First-principles data

rigid-ion Morse (force field) run on SnZrO4 (I4_1/a, tetragonal) (remark: doubtful: the cell and its end members may not have kept one structure) finished: ZrO2–SnO2 mixing energy (P42/nmc endmembers as reference) = 11.34 meV/atom
DFT-PBEsol run on SnZr3O8 (I-42m, tetragonal) (remark: doubtful: the cell and its end members may not have kept one structure) finished: ZrO2–SnO2 mixing energy (P42/nmc endmembers as reference) = -7.970 meV/atom